Calculated properties

C_Si in Ti5Si3(0001) (top surface layer, Si/Ti-terminated) | BEEF-vdW on rescaled rev-vdW-DF2 geometries (remark: the same calculation in rev-vdW-DF2 missed its lab check on pure metals) | substitutional incorporation energy (C supplied by gaseous CH4 minus 2 H2, displaced Si going to crystalline Si) 1.74 eV | E_seg (vs. equivalent site 5.1 Å deep, negative when this site is preferred) -1.35 eV